Computed values

Calculations on RbNaReH9 [Pnma, orthorhombic] with r²SCAN yield an average volume per atom of 11 Å3/atom.